DFT results

Crystal & Space group & Functional & Result & measured \\
\hline
La$_{2}$AlO$_{3}$N & #107 & r²SCAN & ρ 6.71 g/cm³; energy relative to the most stable decomposition products 48 meV per atom; cohesive energy (E$_{coh}$) 6.59 eV atom⁻¹ & - \\
NaNb$_{2}$PTe$_{2}$ & #164 & GGA-PBE & ρ 5.94 g/cm³; energy relative to the most stable decomposition products 104 meV per atom; cohesive energy (E$_{coh}$) 4.57 eV atom⁻¹; DOS(E$_{F}$) 0.34 per eV per atom & - \\
KBaCo$_{2}$O$_{4}$ & #82 & r2SCAN+U & ρ 4.96 g/cm³; energy relative to the most stable decomposition products 36 meV per atom & - \\
ErSI & Pmmn & r2SCAN+rVV10 & ρ 5.47 g/cm³; energy relative to the most stable decomposition products -15 meV per atom & ErSI (hexagonal): density = 5.39 g/cm³ (X-ray density) \\
NaLiWO$_{4}$ & #74 & r²SCAN & ρ 5.41 g/cm³; energy relative to the most stable decomposition products 31 meV per atom; cohesive energy (E$_{coh}$) 5.49 eV atom⁻¹ & - \\
BaNb$_{6}$S$_{8}$ & #147 & r2SCAN+rVV10 & ρ 5.75 g/cm³; energy relative to the most stable decomposition products 38 meV per atom; cohesive energy (E$_{coh}$) 5.92 eV atom⁻¹; DOS(E$_{F}$) 0.17 per eV per atom & - \\
CsMnSb & P4/nmm & r2SCAN+rVV10 & ρ 5.17 g/cm³; energy relative to the most stable decomposition products -112 meV per atom; cohesive energy (E$_{coh}$) 2.88 eV atom⁻¹ & - \\
SrIn$_{3}$Pb & #119 & GGA-PBEsol & ρ 7.01 g/cm³; DOS(E$_{F}$) 0.35 per eV per atom & - \\
LiAu$_{2}$PS$_{4}$ & #23 & r2SCAN+D4 & ρ 4.88 g/cm³ & - \\
GeHPO3 & Pc & r²SCAN & ρ 2.61 g/cm³; cohesive energy (E$_{coh}$) 4.56 eV atom⁻¹ & - \\
HfNCl & R-3m & r2SCAN+rVV10 & ρ 7.46 g/cm³; energy relative to the most stable decomposition products -159 meV per atom; cohesive energy (E$_{coh}$) 6.46 eV atom⁻¹ & - \\
lithium cesium molybdate (CsLiMoO$_{4}$) & #8 & r2SCAN+rVV10 & ρ 3.60 g/cm³; energy relative to the most stable decomposition products -8 meV per atom; cohesive energy (E$_{coh}$) 5.17 eV atom⁻¹ & - \\
pyrite-type iridium ditelluride & - & r²SCAN & ρ 10.81 g/cm³; energy relative to the most stable decomposition products 98 meV per atom; cohesive energy (E$_{coh}$) 4.14 eV atom⁻¹; DOS(E$_{F}$) 0.78 per eV per atom & IrTe2 (P-3m1): density = 10.3 g/cm³ (X-ray density) \\
GaSi$_{2}$P & #160 & r²SCAN & ρ 3.20 g/cm³; cohesive energy (E$_{coh}$) 3.87 eV atom⁻¹; DOS(E$_{F}$) 0.259 per eV per atom & - \\
BaNdBi$_{6}$ & #225 & r2SCAN+rVV10 & ρ 10.04 g/cm³; DOS(E$_{F}$) 0.49 per eV per atom & - \\
VO(OH)2 & Cmcm & r2SCAN+D4 & ρ 3.41 g/cm³ & VO(OH)2 (duttonite, C2/c): density = 3.24 g/cm³ \\
CaAlCH & #129 & r²SCAN & ρ 2.58 g/cm³; cohesive energy (E$_{coh}$) 4.29 eV atom⁻¹ & - \\
SrGaGe & #187 & r²SCAN & ρ 5.14 g/cm³; energy relative to the most stable decomposition products 21 meV per atom; DOS(E$_{F}$) 0.34 per eV per atom & - \\
Y2Sc4TlPbC2 & I4/mmm & r²SCAN & ρ 6.44 g/cm³; energy relative to the most stable decomposition products 20 meV per atom; DOS(E$_{F}$) 0.38 per eV per atom & - \\
TaTcSb & F-43m & r²SCAN & ρ 11.08 g/cm³; energy relative to the most stable decomposition products 333 meV per atom; cohesive energy (E$_{coh}$) 5.64 eV atom⁻¹; DOS(E$_{F}$) 1.33 per eV per atom & - \\
LiCuBeSe$_{2}$ & #115 & r²SCAN & ρ 4.78 g/cm³; energy relative to the most stable decomposition products 129 meV per atom; cohesive energy (E$_{coh}$) 3.59 eV atom⁻¹ & - \\
zirconium tritelluride (ZrTe$_{3}$) & #11 & r2SCAN+D4 & ρ 6.58 g/cm³; energy relative to the most stable decomposition products -10 meV per atom; DOS(E$_{F}$) 0.30 per eV per atom & density = 6970 kg/m³ \\
LiZn$_{4}$P$_{3}$ & #8 & r²SCAN & ρ 4.38 g/cm³; energy relative to the most stable decomposition products 35 meV per atom; cohesive energy (E$_{coh}$) 2.59 eV atom⁻¹ & - \\
KLiO & #64 & r²SCAN & ρ 2.36 g/cm³; cohesive energy (E$_{coh}$) 3.32 eV atom⁻¹ & - \\
ReAuP$_{4}$ & #12 & r²SCAN & ρ 8.18 g/cm³; cohesive energy (E$_{coh}$) 4.31 eV atom⁻¹; DOS(E$_{F}$) 0.022 per eV per atom & - \\
LaCuAl$_{4}$Si$_{2}$ & #123 & r²SCAN & ρ 4.19 g/cm³; energy relative to the most stable decomposition products 43 meV per atom; cohesive energy (E$_{coh}$) 4.28 eV atom⁻¹; DOS(E$_{F}$) 0.31 per eV per atom & - \\
NbS2ICl & P-1 & r2SCAN+rVV10 & ρ 4.21 g/cm³; energy relative to the most stable decomposition products 6 meV per atom; cohesive energy (E$_{coh}$) 4.16 eV atom⁻¹ & - \\
tungsten telluride (WTe$_{2}$) & #187 & r2SCAN+D4 & ρ 8.52 g/cm³; energy relative to the most stable decomposition products 60 meV per atom & WTe2 (Pmn21): density = 9.4 g/cm³ \\
SrMgZn$_{4}$P$_{4}$ & #10 & GGA-PBEsol & ρ 4.46 g/cm³ & - \\
sodium magnesium phosphate (NaMgPO$_{4}$) & #4 & r2SCAN+rVV10 & ρ 2.62 g/cm³; energy relative to the most stable decomposition products 60 meV per atom; cohesive energy (E$_{coh}$) 5.24 eV atom⁻¹ & - \\
Rb$_{4}$Au$_{2}$O & #139 & r²SCAN & ρ 4.76 g/cm³; energy relative to the most stable decomposition products 19 meV per atom & - \\
CaAuP & #194 & r²SCAN & ρ 7.11 g/cm³; DOS(E$_{F}$) 0.04 per eV per atom & - \\